At the r2SCAN with the gap of HSE06, with independent particles level, the indium tantalum oxide In3TaO7 (space group P-1, No. 2) shows a largest principal value of the long-wavelength refractive index n_∞ of 2.14 and a WDD single-effective-oscillator energy E_o of 8.0 eV.

At the r2SCAN+rVV10 level, the barium aluminum bromide Ba2Al2Br (space group P6_3/mmc, No. 194) shows a ρ_calc of 4.01 g cm⁻³, a ΔE vs. competing phases of 13 meV atom⁻¹, a cohesive energy of 3.69 eV atom⁻¹ and a Fermi-level density of states of 0.45 per eV per atom.